compound; case; method; remark; Arrhenius activation energy of the forward reaction at 250 °C [eV]; log10 of the forward-reaction A-factor (in 1/s) at 250 °C; log10(kf/s⁻¹) at 250 °C; log10 of the site-normalised forward rate (s⁻¹) at 250 °C, reverse step neglected
Ru (0001), bare; "reaction C8H20NSi* → CH2* + C7H18NSi* at a full inhibitor layer of (tert-butyl)(dimethylamino)dimethylsilane (bound by SiMe2(tBu)(NMe2) → SiC8H20N* + ½ H2; 1.9 per nm²), A = 1.57 nm² per cell"; transition-state theory on r2SCAN+rVV10; "this method missed its lab check on layers' densities and losses; other bonds change too; with estimated vibrations"; 0.50; 13.0; 8.2; 8.2